Computed values

## In3Te [R-3m, rhombohedral], neutral carbon interstitial, calculated in a cell of 28 atoms
BEEF-vdW results
density of electronic states g(E) within roughly 0.4 eV on either side of the Fermi level: 0.381 states/eV per atom

## Ca2Pt2GaSn3 [Cm, monoclinic]
hybrid DFT (HSE06) results
density of electronic states g(E) within roughly 0.4 eV on either side of the Fermi level: 0.278 states/eV per atom

## YZrMo4 [F-43m, cubic], neutral yttrium antisite on the zirconium site, calculated in a cell of 24 atoms
DFT (LDA) results
density of electronic states g(E) within roughly 0.4 eV on either side of the Fermi level: 0.945 states/eV per atom

## vanadium aluminum carbide MAX phase, bismuth substitutional on vanadium, substitution level 1/16
DFT-PBEsol results
density of electronic states g(E) within roughly 0.4 eV on either side of the Fermi level: 0.588 states/eV per atom